Calculated properties

Task: estimate the DFT-r2SCAN result for a (100)-oriented surface of Pb₂CsCl₅ (space group Immm, No. 71) (d_slab = 6.5 Å).
Answer: ionization energy 6.30 eV

Q: What does MVS give for the (110) surface of NaAlSe2 (space group I-42d) (9.4 Å film)?
A: The ionization energy is 6.06 eV.

Task: estimate the optPBE-vdW result for the (010) surface of Ga2SSe2 (space group Cm) (5.6 Å film).
Answer: ionization energy 6.04 eV

Q: What does DFT-HSE06 give for a (100)-oriented surface of ZnAcPO (space group P4/nmm, No. 129) (d_slab = 10.2 Å)?
A: The ionization energy is 4.11 eV.

Task: estimate the HSE03 result for a (110)-oriented surface of Ca₄O₃F₂ (space group C2/m, No. 12) (d_slab = 12.6 Å).
Answer: ionization energy 4.61 eV

Q: What does DFT-PBEsol give for a (010)-oriented surface of SnPbS₂ (space group C2/m, No. 12) (d_slab = 16.4 Å) (remark: doubtful: the cells may differ in a second way, such as a distortion that only some of them made, so their differences needn't come from the stated change)?
A: The ionization energy is 4.28 eV.

Task: estimate the DFT-HSE06 result for a (110)-oriented surface of AlIn₂As₃ (space group C222₁, No. 20) (d_slab = 16.9 Å).
Answer: ionization energy 5.00 eV

Task: estimate the DFT-HSE06 result for the (001) surface of ZnGeO3 (space group Pnma) (10.0 Å film).
Answer: ionization energy 8.07 eV

Task: estimate the DFT-HSE06 result for the (100) surface of KNa2CrO4 (space group I-42m) (11.5 Å film).
Answer: ionization energy 5.50 eV

Q: What does rMS-RPBEl give for a (100)-oriented surface of MgLiBN₂ (space group I4̄m2, No. 119) (d_slab = 15.1 Å)?
A: The ionization energy is 4.62 eV.

Q: What does DFT-r2SCAN give for a (001)-oriented surface of calcium carbonate (CaCO₃) (space group P1̄, No. 2) (d_slab = 6.2 Å)?
A: The ionization energy is 6.20 eV.

Task: estimate the DFT-PBEsol result for a (100)-oriented surface of Al₃Ga₂N₅ (space group C2/m, No. 12) (d_slab = 9.8 Å).
Answer: ionization energy 4.72 eV